FeC2N2SeS in Cm by r2SCAN+rVV10 (remark: not the ground state) → net spin moment 0.6 μB/atom
trigonal Al6P2AsSb3 in #156 by r2SCAN+rVV10 → atomic volume 25 Å³/atom
cubic Ru7Co in #225 by MACE-MPA-0 (machine-learned potential) → atomic volume 14 Å³/atom
ScPtNiSn in F-43m by MS2 → near-Fermi-level density of states (DOS, window half-width ≈ 0.2 eV) 0.551 states/eV per atom, mean Fermi speed 4.812 10⁵ m/s